DFT results

compound; space group; system; method; remark; result
wurtzite Al0.67Sc0.33N with Zn on 18.8% of the cation sites and compensating vacancies on 6.25% of the N sites; -; stress-free, one quasi-random Al23Sc16Zn9N45 cell; HSE06 hybrid DFT; -; "static dielectric constant in the c-plane, strain-clamped 9.32; low-frequency dielectric constant for E ∥ c, clamped cell 14.08"
AlMe3 adsorbed on 4H-SiC(000-1), with one H on each top C atom; -; coverage 1.02 per nm², intact; rev-vdW-DF2//r2SCAN+rVV10; not checked against measurements; adsorption energy with respect to half a free trimethylaluminum dimer 0.02 eV
TaN; P-6m2; free-standing 0.72 nm thick (0001) film, 5 atomic layers, both faces Ta-terminated, with 6.7 O atoms/nm² adsorbed in an ordered layer on the top face, 300 K, current along [1-100]; r2SCAN meta-GGA; "not checked against measurements; a slightly lower magnetic state may exist; for the clean film: magnetic here, unlike the bulk, perhaps spuriously; for the clean film: functionals differ widely on its moments; for the clean film: not relaxed again in its lowest spin state; for the clean film: another spin state competes"; ballistic conductance normalized to the clean-film value in the same crystallographic direction 1.24
(110)-oriented SrTiO3/CaTiO3 perovskite superlattice; -; 1 and 1 cation planes in turn, stress-free, space group P42mc, pseudocubic axes a ≤ b; DFT (PBEsol); not checked against measurements; "unit-cell edge length a 3.836 angstrom; unit-cell dimension b 3.836 angstrom; c-axis lattice constant 3.906 angstrom; V_f.u. 57.47 Å^3; average cation–anion–cation bond angle between linked octahedra 158.7 degrees"
clean W(110); -; Cl atom (bonded to 3 W of the surface) of reacted HfCp2Cl2 (split into C10H9ClHf (on W), H (on W) and Cl (on W)), coverage 0.88 per nm²; r2SCAN ΔSCF on r2SCAN+rVV10 geometries; "its lab check passed, but had no case like this; other products may be lower"; chlorine 2p3/2 electron binding energy below the Fermi level after calibration against a single experimental peak 199.72 eV
nickel monoaluminide; Pm-3m; copper incorporated on the nickel sublattice (Cu_Ni); PBEsol + defect scattering theory; not checked against measurements; dilute-limit defect resistivity per at.% 0.689 μΩ cm per at.%
bixbyite In2O3; Ia-3; Co on In's site, in its lowest form at each charge; DD-r2SCAN; not checked against measurements; "donor level (+/0) above E_v 1.06 eV; pressure coefficient of ε(+1/0) − E_V 25 meV/GPa; d[E_C − ε(+1/0)]/dP 11 meV/GPa"
NH2(ads) on hex. MoSi2(10-11) (Si-term.); -; -; r2SCAN+rVV10//rev-vdW-DF2; the same calculation in rev-vdW-DF2 missed its lab check; E_f (vs. NH3(g), H2(g)) -1.40 eV
H/Si(100)-(2×1) at one H per dimer atom; -; reaction aniline → NHPh* + H* (by N-H scission, opening one of the surface's Si-Si bonds), 1.18 nm² cell; rev-vdW-DF2//r2SCAN+rVV10; not checked against measurements; reaction energy from the separated reactants to the adsorbed products -0.56 eV
N dangling bond bonded to two Si and one Ga, close to the interface of Si3N4 on polar GaN faces; -; 1.4 Å into the amorphous Si3N4 from interface 1, the Ga face, (0001), of GaN against Si3N4; r2SCAN meta-GGA; "one site in one model; shallow levels aren't counted"; stable charge state across the GaN band gap -1 e
Al-doped polar orthorhombic ZrO2 (Pca2₁) with Al on 6.25% of cation sites and charge-compensating vacancies on 1.56% of O sites; -; (001) film at -3% biaxial strain, one quasi-random Zr30Al2O63 cell, single domain, axis 1 the long one and 3 along the polarization as counted from fluorite; r2SCAN+rVV10; "not checked against measurements; functionals disagree widely"; piezoelectric coefficient e33 -0.28 C/m2
rock-salt GaN with 18.8% of the cations replaced by Zn and 6.25% of the N atoms removed for charge neutrality; -; stress-free, one quasi-random Ga39Zn9N45 cell; r2SCAN+rVV10; -; "average Bader charge of Ga 1.71 e; average Bader charge of Zn 1.17 e; average Bader charge of N -1.71 e"
the reaction CH3O* → HCHO* + H* on Mo(321); -; -; harmonic transition-state theory on rev-vdW-DF2; this method missed its lab check on barriers; "log10 k_fwd (s⁻¹) at 200 °C 6.2; log10 k_fwd (s⁻¹) at 300 °C 7.3; log10 k_fwd (s⁻¹) at 400 °C 8.1; log₁₀(k_−1/s⁻¹), reverse step, per site with θ = 1 for each reacting adsorbate, T = 300 °C 5.6"
clean Ru(0001); -; "reaction [C4H11O3P]* + Ru(dmbd)(CO)3 → [C4H11O3P]Ru(dmbd)(CO)2* + CO (Ru(dmbd)(CO)3 = tricarbonyl(2,3-dimethylbutadiene)ruthenium) at a full inhibitor layer of butylphosphonic acid (bound by BuPO3H2 → PC4H10O3* + ½ H2; 5.7 per nm²), 1.57 nm² cell, gas at 10 Pa"; transition-state theory on optB88-vdW//r2SCAN+rVV10; "not checked against measurements; from a constrained structure, not a true saddle; the reference layer relaxed to a lower form; with estimated vibrations"; log10 of the first-order rate constant for reaction of the adsorbed species, in s⁻¹, at 250 °C -56.5
tetramethylethylenediamine adsorbed on α-cristobalite SiO2(101) with 4.9 single silanols per nm²; -; coverage 0.61 per nm², intact; rev-vdW-DF2//r2SCAN+rVV10; the same calculation in r2SCAN+rVV10 missed its lab check; E_ads (negative for stable adsorption) -1.37 eV
dissociative electron ionization of gaseous P(SiH3)3 to SiH3, rearranged P(SiH3)2⁺ and 2e⁻; -; -; PBE0-D3(BJ)//ωB97X-D3(BJ); not checked against measurements; thermochemical threshold E_th(0 K) 10.49 eV